Simulation summary

Within r2SCAN, Sc3MgO (Pm-3m) is found to have an energy above the convex hull of competing phases of -21 meV atom⁻¹ and a D(E$_F$) of 0.52 per eV per atom.
monoclinic Ga$_4$Na$_3$CsSb$_{16}$ (Pm, No. 6) was studied in r²SCAN+rVV10, where its energy above the convex hull of competing phases equals 28 meV atom⁻¹ and its E$_{coh}$ per atom equals 2.76 eV/atom.